Computed values

Crystal; Space group; System; Method; Remark; Result
zinc-blende SiGe; F-43m; vacancy of Ge next to a vacancy of Ge, an ordered alloy, net spin 1 μB at charge -1 and 0 μB at charge -2; HISS; "the same atoms are lower as another defect; other motions may carry the capture; the carrier moves to other atoms on the way, and a lower barrier may exist; such barriers missed their lab check, and real ones can be far lower"; Marcus capture barrier (hole capture at charge -2) 0.38 eV
bixbyite In2O3; Ia-3; Ga on In's site next to a vacancy of In, on the In site with 6 O neighbours at a mean 2.19 Å and the In site with 6 O neighbours at a mean 2.19 Å, net spin 3 μB at charge +2 and 2 μB at charge +1; DD-r²SCAN; "the same atoms are lower as another defect; such barriers missed their lab check, and real ones can be far lower"; Marcus capture barrier (electron capture at charge +2) 0.37 eV
monoclinic ZrO2; #14; point defect Y_Zr, M_tot = 1 μ_B at q = 0, M_tot = 0 μ_B at q = -1; HISS; "the same atoms are lower as another defect; from an extrapolated curve; such barriers missed their lab check, and real ones can be far lower"; Marcus capture barrier (electron capture at charge 0) 2.38 eV
wurtzite AlN; P63mc; Pt on Al's site, net spin 2 μB at charge -1 and 1 μB at charge -2; hybrid DFT (HSE06); such barriers missed their lab check, and real ones can be far lower; "Marcus capture barrier (electron capture at charge -1) 0.44 eV; Marcus capture barrier (hole capture at charge -2) 2.45 eV"
monoclinic HfO2; -; Ti_Hf-Mg_Hf associate, total spin moment of 0 μB in the 0 charge state and 1 μB in the -1 charge state, with a metastable structure in the -1 charge state; DFT (r2SCAN); "one charge is never the lowest (negative U); one vibration describes it poorly; the host also self-traps holes; from an extrapolated curve; such barriers missed their lab check, and real ones can be far lower"; Marcus capture barrier (hole capture at charge -1) 0.30 eV
rocksalt MgO; -; point defect Re_Mg, M_tot = 2 μ_B at q = +3, M_tot = 3 μ_B at q = +2; DD-r²SCAN; "the carrier changes its orbital on the way; such barriers missed their lab check, and real ones can be far lower"; Marcus capture barrier (hole capture at charge +2) 0.06 eV
zincblende GaP; -; point defect As_Ga, M_tot = 0 μ_B at q = 0, M_tot = 1 μ_B at q = -1; DD-r²SCAN; "other motions may carry the capture; the carrier changes its orbital on the way; from an extrapolated curve; such barriers missed their lab check, and real ones can be far lower"; Marcus capture barrier (hole capture at charge -1) 1.15 eV
diamond cubic Si; #227; Bi_Si-Bi_Si associate, M_tot = 0 μ_B at q = +2, M_tot = 1 μ_B at q = +1; hybrid DFT (HSE06); "one charge is never the lowest (negative U); the pair isn't bound at some charges; depends on the cell's size; such barriers missed their lab check, and real ones can be far lower"; Marcus capture barrier (electron capture at charge +2) 1.93 eV
diamond-cubic Ge; -; point defect Pd_Ge, M_tot = 0 μ_B at q = 0, M_tot = 1 μ_B at q = -1; HISS; "the spin is unsure; other motions may carry the capture; the carrier changes its orbital on the way; such barriers missed their lab check, and real ones can be far lower"; Marcus capture barrier (hole capture at charge -1) 0.26 eV
β-Ga2O3; -; H_i-C_O associate, on O bonded to 3 Ga at 1.91 Å on average, magnetization 0 μB per cell at charge +3 and 1 μB per cell at charge +2, not the lowest-energy form at charge +3; DD-r²SCAN; "it has rearranged away from the named sites; one charge is never the lowest (negative U); such barriers missed their lab check, and real ones can be far lower"; Marcus capture barrier (electron capture at charge +3) 0.28 eV
rutile TiO2; #136; point defect Os_Ti, M_tot = 1 μ_B at q = +3, M_tot = 2 μ_B at q = +2; hybrid DFT (HSE06); "depends on the cell's size; such barriers missed their lab check, and real ones can be far lower"; Marcus capture barrier (electron capture at charge +3) 0.70 eV
alpha-quartz SiO2; P3221; Mg on Si's site next to a vacancy of O, net spin 0 μB at charge 0 and 1 μB at charge -1, in a metastable form at charge 0; HISS; "it has rearranged away from the named sites; one vibration describes it poorly; such barriers missed their lab check, and real ones can be far lower"; "Marcus capture barrier (electron capture at charge 0) 0.13 eV; classical capture barrier from the configuration-coordinate curves (hole capture at charge -1) 1.29 eV; Marcus capture barrier (hole capture at charge -1) 0.38 eV"